r2SCAN with spin-orbit coupling run on Hg3GaOF7 (No. 156) finished: overall share of the conduction edge's spins on one axis in r2SCAN = 50 %, valley splitting of the valence edge in r2SCAN = 0.000 meV
vdW-DF3-opt2 run on Na5Li3O4 (P-42m) finished: volume = 11 Å³/atom
r²SCAN run on Cs2RbAlF6 (No. 225) finished: formation energy = -3.4 eV/atom
PET-OMAD, Reuss's bound at 300 K (on a structure that the potential relaxed and DFT didn't) run on ZrNbSi (I4/mmm) finished: Reuss bulk modulus at 300 K by a learned potential = 135 GPa
r²SCAN run on K2Zr(BO3)2 (No. 166) finished: hole mass in the heaviest direction = 30.01 mₑ, holes' distance to the next band at their edge = 0.38 eV, electrons' least distance to the next band, among the states near their edge = 0.70 eV, holes' least distance to the next band, among the states near their edge = 0.30 eV
r²SCAN run on TlAs (No. 166) finished: net magnetic moment = 0.0 μB/atom
HSE06, on the structure from r2SCAN, of the electrons alone, at long wavelengths run on BiTaOF6 (Pnma) finished: birefringence in HSE06 = 0.277, refractive index in HSE06 = 1.715
r²SCAN run on Os2MnAl (Fm-3m) finished: spin polarisation of the current, negative for the minority spin = 0.0 %, lowest plasma frequency of any direction = 2.94 eV, highest plasma frequency of any direction = 2.94 eV, resistivity times mean free path = 21.1 10⁻¹⁶ Ω m², resistivity times mean free path, along the best axis = 21.1 10⁻¹⁶ Ω m², resistivity times mean free path, along the worst axis = 21.1 10⁻¹⁶ Ω m²
r²SCAN run on NaAcS2 (P63/mmc) finished: formation energy = -2.1 eV/atom
r2SCAN+rVV10 run on NbTeI (No. 12) finished: volume = 29 Å³/atom
r²SCAN run on cubic lithium sulphide finished: density = 1.66 g/cm³, cohesive energy = 3.55 eV/atom; vs measured: density 1.66 g/cm³, cohesive energy 247.9 kcal/mol, or 3.583 eV per atom (experimental atomization energy per formula unit)
r2SCAN+rVV10 run on CsNa2BP2 (No. 139) finished: shear modulus = 9.2 GPa, Young's modulus = 24.7 GPa
HSE06 run on Sr3Al2As4 (No. 15) finished: calculated band gap = 1.8 eV
HSE06 run on KMgAs (No. 129) finished: calculated least direct gap = 1.96 eV, density = 2.85 g/cm³, energy above competing phases = -120 meV/atom
r²SCAN run on NaAlSnS4 (No. 82) finished: mean electron effective mass = 0.57 m_e
r²SCAN run on KTa3O5F6 (No. 174) finished: formation energy = -3.3 eV/atom
r²SCAN run on Li2MgGeS4 (No. 31) finished: reflectance at 58.4 nm by TDDFT = 5.1 %, reflectance at 30.4 nm by TDDFT = 0.12 %, depth of absorption at 58.4 nm by TDDFT = 28.6 nm, depth of absorption at 30.4 nm by TDDFT = 263.7 nm, depth of absorption at 30.4 nm over that at 58.4 nm = 9.2
r²SCAN run on sodium perrhenate (No. 121) finished: net magnetic moment = 0.0 μB/atom
PBEsol run on Na2LiBiO4 (No. 10) finished: volume = 12 Å³/atom
HSE06 run on lead fluorochloride (No. 189) (remark: without LO-TO splitting) finished: highest zone-center phonon frequency = 257 cm-1
r2SCAN+rVV10 run on α-quartz GeO2 (P3121) finished: net magnetic moment = 0.0 μB/atom
rev-vdW-DF2 run on CuBi (No. 51) finished: formation energy = 0.1 eV/atom
r2SCAN+D4 run on LiNbCl6 (R-3) finished: volume = 23 Å³/atom
r2SCAN+rVV10 run on Y6B7F6 (C2/m) finished: width of the clear window above the lowest plasmon = 0.00 eV, width of the hyperbolic range of photon energy = 1.47 eV, chroma C* = 12, lightness L* = 63, redness a* = -12, yellowness b* = -4
HSE06 run on CdInGaSe4 (I-4) finished: calculated least direct gap = 1.80 eV
Boltzmann equation in PBEsol run on strontium trisulfide (No. 113) finished: mean lattice thermal conductivity at 300 K by the Boltzmann equation in PBEsol = 1.80 W/(m K)
HSE06 run on GaNbO4 (C2/m) finished: calculated least direct gap = 5.41 eV
r2SCAN+rVV10 run on SiHCl (No. 62) finished: net magnetic moment = 0.0 μB/atom
r2SCAN+rVV10 run on Na5InS2 (P4/nmm) finished: net magnetic moment = 0.0 μB/atom
G₀W₀@r2SCAN (with r2SCAN's spin-orbit coupling added) run on Sr2AsCl (No. 141) finished: calculated least direct gap by G0W0 with spin-orbit coupling = 2.48 eV, calculated excess of the least direct gap over the band gap by G0W0 with spin-orbit coupling = 0.02 eV
r2SCAN+rVV10 run on HgAlS2 (P21/c) finished: static dielectric constant = 11
HSE06+D3 run on P4S (No. 38) finished: calculated least direct gap = 2.06 eV, density = 2.53 g/cm³, energy above competing phases = 19 meV/atom